DFT results

formula	space group	functional	result
Ba2Pt2Au	Immm	r²SCAN	B0 70 GPa
PtUGe	Imm2	r²SCAN	B0 121 GPa
CoGdSi	P4/nmm	r²SCAN	unsigned quadrupole coupling constant (QCC) of Co 51.4 MHz; highest NQR transition frequency for Co 11.0 MHz; EFG Vzz (Si) 0.52 ×10²¹ V/m²; ηQ(Si) 0.00
AuTl2Br5	C2/m	r2SCAN+rVV10	mh* (∥ b) 1.2 m0; hole effective mass mh* at 12° from [100] 1.4 m0; hole effective mass at 12° from the normal to the ab plane 2.3 m0
AgSnS2O8	R-3	r²SCAN	E_form -1.2 eV atom⁻¹
Ga2Mg2Ca2Ba	R-3m	r²SCAN	unsigned quadrupole coupling constant (QCC) of Ca 0.221 MHz; highest NQR transition frequency for Ca 0.047 MHz; EFG Vzz (Mg) 2.58 ×10²¹ V/m²; ηQ(Mg) 0.00; unsigned quadrupole coupling constant (QCC) of Mg 12.4 MHz; highest NQR transition frequency for Mg 3.72 MHz
LiSr2CeSe4	P2/m	HSE	theoretical Eg^dir 2.24 eV
Bi2AuBa2	C2/m	r2SCAN+rVV10	solar absorptance αs (opaque) 58 %; visible transmittance T_vis at a film thickness of 10 nm 29 %; width of the hyperbolic region 0.00 eV; absorptive part ε2 of the interband dielectric function averaged from 800 to 2500 nm 9.5
Cu3NiTi2	Fddd	r²SCAN	V/N 13 Å3/atom
Cs2Ag2PuSe4	C2/m	r2SCAN+rVV10 shifted to the HSE06 gap	theoretical absorption onset energy minus bandgap 0.42 eV; direct-transition absorption onset at α = 10 × 10⁴ cm⁻¹ 1.23 eV; direct-transition absorption coefficient α(589 nm) 5.4 per μm; ideal solar cell efficiency η (thickness L = 0.5 μm, direct absorption) 17.9 %
Zn2Pt2ScLa	P-3m1	r²SCAN	average QTAIM charge of La 1.60 e; average QTAIM charge of Sc 1.62 e; average QTAIM charge of Pt -1.64 e; average QTAIM charge of Zn 0.02 e
Na4LiVI8	Cmmm	r2SCAN+U+rVV10	net magnetization 0.0 μB per atom